[HSE06] near-interface O vacancy in a-Al2O3/β-Ga2O3(-201), site in the amorphous Al2O3 film, 3.4 Å off interface 2, CN = 3 (Al) (remark: one site in one model; a metastable level; this method missed its lab check; includes rebonding): vertical level above valence band of β-Ga2O3 (charge 0 to +1) = 1.69 eV, ionic relaxation energy in charge state +1 after a vertical transition from charge state 0 = 2.07 eV, total mass-weighted displacement, +1/0 = 7.2 amu^½ Å